Computed values

optB88-vdW//rev-vdW-DF2 run on the reaction Zr(C2H4)Cp2Cl* → ZrCp2Cl* + C2H4* on Al-terminated D023-ZrAl3(110) (remark: the same calculation in rev-vdW-DF2 missed its lab check; a lower path, on which other bonds change too, may exist; the barrier may be far too high, as the path may not begin at the reactant's lowest pose) finished: activation barrier relative to the adsorbed reactant = 0.62 eV
r²SCAN+rVV10//rev-vdW-DF2 run on SiHC(CH₃)(NCH₃)₂* → SiC(CH₃)(NCH₃)₂* + H* on Co(0001) (remark: the same calculation in rev-vdW-DF2 missed its lab check; its magnetic state may differ from rev-vdW-DF2's) finished: activation barrier relative to the adsorbed reactant = 0.11 eV
optB88-vdW//rev-vdW-DF2 run on the reaction Ti(CH3)2Cp2* → Ti(CH3)2(Cp)* + (Cp)* on Si-terminated TiSi(210) (axes b < c < a) (remark: the same calculation in rev-vdW-DF2 missed its lab check; DFT didn't follow the whole path; the saddle is mainly another motion than the bond's breaking) finished: activation barrier relative to the adsorbed reactant = 1.31 eV, apparent activation barrier, referenced to the gas-phase reactant = 0.13 eV
optB88-vdW//rev-vdW-DF2 run on HCOOH* → HCOO* + H* step on the (211) facet of Ir precovered with 1.6 hfac per nm², 1.82 nm² cell, hfac: hexafluoroacetylacetonate (remark: the same calculation in rev-vdW-DF2 missed its lab check on clean surfaces' barriers) finished: activation barrier relative to the adsorbed reactant = 0.39 eV, reverse activation barrier from the separately adsorbed products = 1.21 eV
RPBE//rev-vdW-DF2 run on reaction Al(Me-amd)Cl* → Al(Me-amd)* + Cl* on Al-terminated NiAl(100), Me-amd: N,N'-dimethylacetamidinate finished: activation barrier relative to the adsorbed reactant = 1.03 eV
rev-vdW-DF2 run on loss of one O atom from adsorbed MoO₂Br₂ to the Mo(321) surface, leaving MoOBr₂* and O*, at a silicon precoverage of 5.4 atoms per nm², A = 1.11 nm² (remark: this method missed its lab check on clean surfaces' barriers; it may split as it lands) finished: activation barrier relative to the adsorbed reactant = 0.35 eV
rev-vdW-DF2 run on reaction Al(CH3CH(CH2)CH3)2Cl* → Al(CH3CH(CH2)CH3)Cl* + CH3CH(CH2)CH3* on Al/Cu-terminated θ-CuAl2(101) (remark: this method missed its lab check) finished: activation barrier relative to the adsorbed reactant = 0.38 eV, apparent activation barrier, referenced to the gas-phase reactant = -1.16 eV
rev-vdW-DF2 run on H loss from adsorbed Mo(NH₃)(PF₃)₅ to give Mo(NH₂)(PF₃)₅* and H* on β-Mo₂N(001) with Mo/N termination (remark: this method missed its lab check) finished: activation barrier relative to the adsorbed reactant = 0.61 eV
r²SCAN+rVV10//rev-vdW-DF2 run on elementary step Co(CO)₃(NO)* ⟶ Co(CO)₂(NO)* + CO* on CoSi₂(111) (Si termination) precovered with 3.6 CO/nm², A = 1.12 nm² (remark: the same calculation in rev-vdW-DF2 missed its lab check on clean surfaces' barriers) finished: activation barrier relative to the adsorbed reactant = 0.63 eV
r²SCAN+rVV10//rev-vdW-DF2 run on the reaction Si3H8* → SiH3SiH2SiH2* + H* on Ni/Si-terminated NiSi(111) precovered with 6.9 Cl per nm², 1.16 nm² cell (remark: the same calculation in rev-vdW-DF2 missed its lab check on clean surfaces' barriers; an adsorbed state may be short-lived) finished: activation barrier relative to the adsorbed reactant = 0.26 eV
RPBE//rev-vdW-DF2 run on surface reaction Hf(NH₂)Cl₂_ads → Hf(NH)Cl₂_ads + H_ads on HfN(100), Hf/N termination (remark: the barrier may be too low, as DFT didn't follow the whole path) finished: activation barrier relative to the adsorbed reactant = 0.69 eV
optB88-vdW//rev-vdW-DF2 run on the reaction Ru(Me-amd)2(CO)2* → Ru(Me-amd)2(CO)* + CO* on Al-terminated RuAl(100) precovered with 2.5 CH3 per nm², 1.61 nm² cell, Me-amd: N,N'-dimethylacetamidinate (remark: the same calculation in rev-vdW-DF2 missed its lab check on clean surfaces' barriers; the barrier may be far too high, as the path may not begin at the reactant's lowest pose; the saddle has no imaginary mode on a rigid slab; DFT didn't follow the whole path) finished: activation barrier relative to the adsorbed reactant = 1.27 eV, ΔΔE_TS (covered − clean, each vs. gas phase) = -0.41 eV